When an In atom (bonded to 5 O at 2.06 to 2.29 Å) in a-InGaO (In:Ga = 1:2) (no defects, quench #5) is calculated with r²SCAN with semicore states (remark: such values missed their lab check, which had only other elements; a learned potential made the glass), the ¹¹⁵In quadrupolar coupling constant C_Q is -261 MHz.
When an In atom (bonded to 6 O; 3.76 Å from the defect) at an O vacancy with one H 2.6 Å away (charge -1; as H on metal; the missing O was bonded to 3 In and 1 Ga; the metals nearest to the vacant site are In at 1.7 Å, Ga at 2.2 Å, In at 2.2 Å, Ga at 2.5 Å and Ga at 3.5 Å) in amorphous In-Ga oxide (In:Ga = 2:1) is calculated with HSE06 on r²SCAN geometries (remark: such values missed their lab check, which had only other elements; a learned potential made the glass; metals trap two of the electrons, and in HSE06 such forms are almost never as stable as charge +1), the ¹¹⁵In quadrupolar coupling constant C_Q is 67 MHz.
When an In atom (bonded to 5 O; 3.40 Å from the defect) at an O vacancy (charge +2; the missing O was bonded to 3 In; nearest metals In at 2.5 Å, In at 2.6 Å, In at 2.6 Å, In at 3.4 Å and In at 3.4 Å) in a-InZnO (In:Zn = 5:1) is calculated with HSE06 on r²SCAN geometries (remark: such values missed their lab check, which had only other elements; a learned potential made the glass), the ¹¹⁵In quadrupolar coupling constant C_Q is 257 MHz.
We ran LAK on r²SCAN geometries on an In atom (bonded to 6 O; 2.76 Å from the defect) at interstitial H (charge +1; as a hydroxyl; nearest metals In at 2.5 Å, In at 2.5 Å, In at 2.8 Å, In at 3.0 Å and In at 3.3 Å) in In-Ga-Zn oxide (amorphous, 4:1:1 metal atomic ratio) (remark: such values missed their lab check, which had only other elements; a learned potential made the glass) and found that its ¹¹⁵In quadrupolar coupling constant C_Q is 186 MHz.
We ran HSE06 on r²SCAN geometries on an In atom (bonded to 5 O; 3.15 Å from the defect) at an O vacancy holding two H (charge 0; as two H on metals; the missing O was bonded to 3 In and 1 Zn; nearest metals In at 2.0 Å, In at 2.1 Å, Zn at 2.5 Å, In at 2.6 Å and Zn at 3.2 Å) in In-Ga-Zn oxide (amorphous, 2:1:3 metal atomic ratio) (remark: such values missed their lab check, which had only other elements; a learned potential made the glass) and found that its ¹¹⁵In quadrupolar coupling constant C_Q is 197 MHz.
We ran HSE06 on r²SCAN geometries on an In atom (neighbours O at 2.05, 2.09, 2.15 and 2.18 Å; H at 1.81 Å; nearest metal Zn at 3.08 Å; 1.81 Å from the defect) at interstitial H (charge -1; as H on metal; nearest metals In at 1.8 Å, In at 1.9 Å, In at 3.1 Å, In at 3.3 Å and Ga at 3.4 Å) in In-Ga-Zn oxide (amorphous, 3:1:1 metal atomic ratio) (remark: such values missed their lab check, which had only other elements; a learned potential made the glass; usually not the lowest form at this charge; the sign means little, as η is near 1) and found that its ¹¹⁵In quadrupolar coupling constant C_Q is 154 MHz and its quadrupole asymmetry parameter η is 0.93.
When an In atom (bonded to 5 O; 3.41 Å from the defect) at interstitial H (charge -1; as a hydroxyl; nearest metals In at 2.4 Å, In at 2.7 Å, In at 2.8 Å, Ga at 2.9 Å and In at 3.4 Å) in In-Ga-Zn oxide (amorphous, 10:1:1 metal atomic ratio) is calculated with r2SCAN meta-GGA (remark: such values missed their lab check, which had only other elements; a learned potential made the glass; the structure isn't a minimum in HSE06; it may ionize in a larger cell; metals trap two of the electrons, and in HSE06 such forms are almost never as stable as charge +1; includes a lasting rearrangement of the glass), the ¹¹⁵In quadrupolar coupling constant C_Q is -188 MHz and the quadrupole asymmetry parameter η is 0.63.
When an In atom (bonded to 6 O; 3.19 Å from the defect) at an O vacancy holding one H (charge +1; as H on metal; the missing O was bonded to 1 Ga and 3 Zn; nearest metals Ga at 1.8 Å, Zn at 2.1 Å, Zn at 2.4 Å, Zn at 2.5 Å and In at 3.2 Å) in In-Ga-Zn oxide (amorphous, 3:2:1 metal atomic ratio) is calculated with HSE06 on r²SCAN geometries (remark: such values missed their lab check, which had only other elements; a learned potential made the glass), the ¹¹⁵In quadrupolar coupling constant C_Q is 271 MHz.
When an In atom (with a share of the trapped electrons; neighbours O at 2.06, 2.14 and 2.16 Å; nearest metal Zn at 2.99 Å; 1.23 Å from the defect) at an O vacancy (charge 0; the missing O was bonded to 3 In and 1 Zn; nearest metals In at 1.2 Å, In at 2.2 Å, In at 2.4 Å, Zn at 2.6 Å and In at 3.6 Å) in amorphous In-Zn oxide (In:Zn = 2:1) is calculated with HSE06 on r²SCAN geometries (remark: such values missed their lab check, which had only other elements; a learned potential made the glass; it may ionize in a larger cell), the ¹¹⁵In quadrupolar coupling constant C_Q is -254 MHz and the quadrupole asymmetry parameter η is 0.75.
We ran HSE06 on r²SCAN geometries on an In atom (bonded to 4 O; to 5 O without the defect; 2.17 Å from the defect) at an O vacancy with one H 2.3 Å away (charge -1; as H on metal; the missing O was bonded to 4 In; the metals nearest to the vacant site are Ga at 1.6 Å, In at 2.2 Å, In at 2.3 Å, In at 2.6 Å and In at 3.7 Å) in a-InGaO (In:Ga = 3:1) (remark: such values missed their lab check, which had only other elements; a learned potential made the glass; it may ionize in a larger cell; metals trap two of the electrons, and in HSE06 such forms are almost never as stable as charge +1) and found that its ¹¹⁵In quadrupolar coupling constant C_Q is 345 MHz.
We ran r2SCAN meta-GGA on an In atom (bonded to 5 O; 2.79 Å from the defect) at interstitial H (charge -1; as a hydroxyl; nearest metals Zn at 2.5 Å, In at 2.7 Å, In at 2.8 Å, In at 3.0 Å and Zn at 3.1 Å) in In-Ga-Zn oxide (amorphous, 2:1:2 metal atomic ratio) (remark: such values missed their lab check, which had only other elements; a learned potential made the glass; metals trap two of the electrons, and in HSE06 such forms are almost never as stable as charge +1; includes a lasting rearrangement of the glass) and found that its ¹¹⁵In quadrupolar coupling constant C_Q is 287 MHz and its quadrupole asymmetry parameter η is 0.43.
We ran LAK on r²SCAN geometries on an In atom (bonded to 5 O at 2.10 to 2.21 Å) in amorphous In2O3 (defect-free, quenched sample 7) (remark: such values missed their lab check, which had only other elements; a learned potential made the glass) and found that its ¹¹⁵In quadrupolar coupling constant C_Q is -150 MHz.
We ran LAK on r²SCAN geometries on an In atom (bonded to 5 O at 2.08 to 2.27 Å) in In-Ga-Zn oxide (amorphous, 2:3:1 metal atomic ratio) (no defects, quench #7) (remark: such values missed their lab check, which had only other elements; a learned potential made the glass) and found that its ¹¹⁵In quadrupolar coupling constant C_Q is 317 MHz.
When an In atom (bonded to 6 O; 3.93 Å from the defect) at an O vacancy holding one H (charge -1; as H on metal; the missing O was bonded to 2 Ga; nearest metals Ga at 1.9 Å, Ga at 2.3 Å, Zn at 2.6 Å, Ga at 2.9 Å and Zn at 3.0 Å) in amorphous In-Ga-Zn oxide (In:Ga:Zn = 1:4:1) is calculated with HSE06 on r²SCAN geometries (remark: such values missed their lab check, which had only other elements; a learned potential made the glass; metals trap two of the electrons, and in HSE06 such forms are almost never as stable as charge +1), the ¹¹⁵In quadrupolar coupling constant C_Q is 102 MHz.
When an In atom (bonded to 5 O and 1 H; to 5 O without the defect; 2.06 Å from the defect) at an O vacancy with one H 2.0 Å away (charge -1; as H on metal; the missing O was bonded to 1 In, 1 Ga and 1 Zn; the metals nearest to the vacant site are Zn at 1.6 Å, Ga at 1.7 Å, In at 2.3 Å, Zn at 3.4 Å and In at 3.4 Å) in In-Ga-Zn oxide (amorphous, 5:1:6 metal atomic ratio) is calculated with HSE06 on r²SCAN geometries (remark: such values missed their lab check, which had only other elements; a learned potential made the glass; it may ionize in a larger cell; metals trap two of the electrons, and in HSE06 such forms are almost never as stable as charge +1), the ¹¹⁵In quadrupolar coupling constant C_Q is -172 MHz.
When an In atom (bonded to 6 O at 2.10 to 2.55 Å) in a-InGaZnO4 (cooling rate 3 K/ps) (no defects, quench #6) is calculated with LAK on r²SCAN geometries (remark: such values missed their lab check, which had only other elements; a learned potential made the glass; the sign means little, as η is near 1), the ¹¹⁵In quadrupolar coupling constant C_Q is -248 MHz.